First-principles data

Task: estimate the optB86b-vdW result for hexagonal Bi1 Ni2 Te2 (P6$_{3}$/mmc).
Answer: magnetic moment 0.0 μ_B/atom

Task: estimate the r2SCAN+rVV10 result for monoclinic Se4 Ta1 Ti1 (P2/m).
Answer: magnetic moment 0.0 μ_B/atom

Q: What does vdW-DF-cx give for rhombohedral Bi2 Pb1 Se4 (R$\bar{3}$m)?
A: The magnetic moment is 0.0 μ_B/atom.

Task: estimate the OFR2 result for MnRu3 (P63/mmc).
Answer: magnetic moment 0.2 μ_B/atom

Q: What does r²SCAN give for orthorhombic Ca1 Cu1 Pt1 Zn4 (Cmmm)?
A: The magnetic moment is 0.0 μ_B/atom.

Task: estimate the r2SCAN+rVV10 result for tetragonal Ba4 Ga4 Se12 Sn1 (P$\bar{4}$2$_{1}$c).
Answer: magnetic moment 0.0 μ_B/atom

Task: estimate the r²SCAN result for triclinic Cu3 Mo1 P12 Si8 (P1).
Answer: magnetic moment 0.0 μ_B/atom

Task: estimate the r2SCAN+rVV10 result for WPd4 (R-3m).
Answer: magnetic moment 0.0 μ_B/atom

Task: estimate the r²SCAN result for rhombohedral Mn3 Se6 W1 (R3).
Answer: magnetic moment 0.5 μ_B/atom

Task: estimate the r²SCAN result for orthorhombic La3 Pb1 Sn6 (Cmmm).
Answer: magnetic moment 0.0 μ_B/atom

Task: estimate the HSE06+D3 result for Bi4Te5S (Cm).
Answer: magnetic moment 0.0 μ_B/atom

Q: What does r2SCAN+rVV10 give for orthorhombic Sb1 Sc2 Se1 (Pmmn)?
A: The magnetic moment is 0.0 μ_B/atom.